Calculated properties

TaV5C6 [C2/m] / r2SCAN meta-GGA / total magnetic moment per atom 0.00 Bohr magnetons per atom
yttrium tin antimonide Y6SnSb2 [#189] / r2SCAN+rVV10 / total magnetic moment per atom 0.48 Bohr magnetons per atom
Li2EuGeO4 [#121] / r2SCAN meta-GGA / total magnetic moment per atom 0.88 Bohr magnetons per atom
ZnIrSbO6 [P42nm] / r2SCAN meta-GGA / total magnetic moment per atom 0.00 Bohr magnetons per atom
intermetallic TiMn2Ir3 [#65] / r2SCAN meta-GGA / total magnetic moment per atom 1.51 Bohr magnetons per atom
manganese titanium vanadium sulfide MnTiVS4 [#8] / r2SCAN meta-GGA / total magnetic moment per atom 0.00 Bohr magnetons per atom
intermetallic Mn5Sn7 [#107] / r2SCAN meta-GGA / total magnetic moment per atom 0.91 Bohr magnetons per atom
Sr2MnTeO6 [#87] / r2SCAN+U / total magnetic moment per atom 0.00 Bohr magnetons per atom
intermetallic MnAg2Au6 [#12] / r2SCAN meta-GGA / total magnetic moment per atom 0.49 Bohr magnetons per atom
Ti5In2Ga [I4/mmm] / r2SCAN meta-GGA / total magnetic moment per atom 0.00 Bohr magnetons per atom
intermetallic Fe3Ni6Rh [#11] / r2SCAN meta-GGA / total magnetic moment per atom 1.43 Bohr magnetons per atom
Zr2Mn2Ge2C [#139] / r2SCAN meta-GGA / total magnetic moment per atom 0.00 Bohr magnetons per atom
intermetallic CoPd4Pt [#12] / r2SCAN meta-GGA / total magnetic moment per atom 0.65 Bohr magnetons per atom
Sc8Co2Ru [C2/m] / r2SCAN meta-GGA / total magnetic moment per atom 0.00 Bohr magnetons per atom
mercury cadmium neptunium oxide HgCd2NpO6 [#146] / r2SCAN meta-GGA / total magnetic moment per atom 0.00 Bohr magnetons per atom
Fe3CrSn2(PO4)6 [#146] / r2SCAN+U / total magnetic moment per atom 0.06 Bohr magnetons per atom